DFT results

| crystal | case | method | effective coordination number of O | mean bond length of O [Å] |
|---|---|---|---|---|
| Hf0.75Zr0.25O2, tetragonal, S.G. P42/nmc, 3.12% of cation sites occupied by Ti | stress-free, one quasi-random Hf23Zr8TiO64 cell | r²SCAN+rVV10 | 3.2 | 2.130 |
| Pca2₁ ZrO2 with Ge on 3.12% and Ce on 3.12% of the cation sites | stress-free, one quasi-random Zr30GeCeO64 cell | r²SCAN+rVV10 | 3.3 | 2.135 |